## first saddle point for Hf-N bond cleavage in HfF3-NH2, a cluster model of an oxidised hafnium nitride surface, by HCl in water, 3 further explicit waters, etchant at 1 mol/L, its parts already together, a path on which the metal first binds the new group; at this point: Hf-Cl forms
B3LYP-D4/C-PCM results
Hf-N distance (bond to the leaving group): 2.340 Å
magnitude of the imaginary frequency: 73 cm-1
Hf-Cl distance (forming bond): 3.084 Å
angle between the forming bond and the bond to the leaving group: 142 degrees